Calculated properties

1. La3Pt3InSn2 [Amm2, orthorhombic]: HSE06 calculated band gap 0.00 eV
2. ordered Hf0.6Zr0.4Se2 [C2/m, monoclinic], 2D form, 1 layer thick: rev-vdW-DF2 calculated band gap 0.54 eV
3. Ta8Pt [I4/mmm], (100) surface, 9.6 Å film: optB88-vdW calculated band gap 0.00 eV
4. Rb, (001) film, about 11 Å thick, with Na for the outermost Rb: PBEsol calculated band gap 0.00 eV
5. In2Al5GaTe3SeS4 [Cm]: HSE06+D3 calculated band gap 1.20 eV
6. Nb3Ru, (010) film, about 9 Å thick ({110} on the underlying cubic axes), with V for the outermost Nb: HSE06 calculated band gap 0.00 eV
7. Rb4Al2InGa3 [Cm, monoclinic]: SCAN+rVV10 calculated band gap 0.30 eV
8. BaZn [Pm-3m, cubic]: vdW-DF3-opt1 calculated band gap 0.00 eV